Calculated properties

Ca$_{2}$CdTeO$_{6}$ (space group P2$_{1}$/c, #14) by DFT-r2SCAN => bulk modulus K 134 GPa
LiNbO3-type LiReO$_{3}$ by DFT-r2SCAN => ΔE$_{f}$ -1.9 eV/atom
IrBi4I2 (space group I4/m) by r2SCAN+rVV10 => ΔE$_{f}$ -0.2 eV/atom
Sr2BiRhO6 (space group P21/c) by DFT-r2SCAN => cell volume per atom 13 Å³ per atom
LuBr$_{3}$ (space group R-3c, #167) by DFT-HSE06 => theoretical direct gap E$_{g}$^dir 5.22 eV
NaTl$_{2}$BiF$_{6}$ (space group R-3, #148) by r2SCAN+rVV10 => ρ 7.20 g/cm^3, cohesive energy (E$_{coh}$) 3.77 eV/atom
RbNaZrF$_{6}$ (space group F-43m, #216) by r2SCAN0 => net magnetic moment μ 0.0 Bohr magnetons per atom
SrTiF$_{5}$ (space group C2/c, #15) by DFT-r2SCAN => ρ 3.31 g/cm^3, E$_{hull}$ (compound itself excluded from the hull) 14 meV per atom, cohesive energy (E$_{coh}$) 5.46 eV/atom
NaLiSiN$_{2}$ (space group Ima2, #46) by DFT-HSE06 => ΔE$_{f}$ -0.8 eV/atom
TiCoH$_{4}$ (space group P4/mmm, #123) by DFT-r2SCAN => largest local moment 0.19 Bohr magnetons, spontaneous magnetization 0.15 T, spin polarization ratio at the Fermi energy (absolute value) 4 %, ferromagnetic stabilization energy relative to the lowest competing magnetic order 9 meV per magnetic atom
Co3(BO3)2 (space group R3c) by r2SCAN+U => ρ 4.17 g/cm^3, E$_{hull}$ (compound itself excluded from the hull) 40 meV per atom
CsNiAsO$_{4}$ (space group R-3, #148) by r2SCAN+U => cell volume per atom 17 Å³ per atom
Hf$_{4}$OsIr$_{3}$ (space group Im-3m, #229) by DFT-r2SCAN => ρ 17.73 g/cm^3, E$_{hull}$ (compound itself excluded from the hull) 108 meV per atom, cohesive energy (E$_{coh}$) 7.74 eV/atom, D(E$_{F}$) 0.88 per eV per atom
NaMn$_{2}$AsS (space group P4mm, #99) by DFT-r2SCAN => theoretical direct gap E$_{g}$^dir 1.55 eV
CaAgAs (space group P-62m) by DFT-r2SCAN => ρ 5.77 g/cm^3, E$_{hull}$ (compound itself excluded from the hull) -43 meV per atom, cohesive energy (E$_{coh}$) 3.51 eV/atom, D(E$_{F}$) 0.00 per eV per atom
NiVCl6 (space group R-3) by r2SCAN+rVV10 => ρ 3.35 g/cm^3, E$_{hull}$ (compound itself excluded from the hull) 75 meV per atom, cohesive energy (E$_{coh}$) 3.48 eV/atom